formula & symmetry & case & theory & volume [Å³ per atom] \\
\hline
HfRh2Zn & Immm & - & HSE12 & 15 \\
CuZnHgBS₄ & I4̄ & - & SevenNet-l3i5 (machine-learned potential) & 18 \\
FrBe2BO3F2 & R32 & - & r2SCAN meta-GGA & 14 \\
SrPt₂GeAl & I4̄m2 & - & rev-vdW-DF2 & 20 \\
WRu4Al3 & I4/mmm & - & DFT-LDA & 13 \\
BaB₂ZrS₃O₃ & P1 & - & MACE-MPA-0 (machine-learned potential) & 18 \\
Cd₂STe & Pmn2₁ & at 1.5 GPa & Stillinger-Weber (force field) & 28 \\
Cu₂HgZrSe₂Te₂ & Fmm2 & -1% biaxial strain in the (100) plane & DFT-LDA & 26 \\